When a Cr-on-Cd substitution in cadmium silicon diphosphide in I-42d, tetragonal (1 out of 10) is calculated with TM, the net magnetic moment of the simulation cell (spin only) is 4.001 μ_B and the maximum local spin moment is 3.465 μ_B.

When Au substituting for Mg in Mg2CdZn2O5 in I-4m2 (1 in 10) is calculated with DFT-PBEsol, the net magnetic moment of the simulation cell (spin only) is 0.994 μ_B and the maximum local spin moment is 0.186 μ_B.